Simulation summary

formula	space group	system	functional	remark	result
MgAl4S7	Pmn21	-	r2SCAN	-	strongest infrared line 453 cm-1; strongest infrared line's intensity 922 km/mol; total infrared intensity 5663 km/mol; highest polar longitudinal frequency 534 cm-1
orthorhombic SrLuCuS₃	Cmcm	-	r2SCAN	-	mean longitudinal polar phonon 31 meV
hexagonal Na₂ReO₃	P6₃/mcm	for T = 300 K	r2SCAN	-	lattice thermal conductivity (a) 3.4 W/(m K); lattice thermal conductivity (b) 3.4 W/(m K); lattice thermal conductivity (c) 2.8 W/(m K)
monoclinic InSb₃Se₆	P2₁/m	-	r²SCAN+rVV10	without LO-TO splitting	highest zone-center phonon frequency 227 cm⁻¹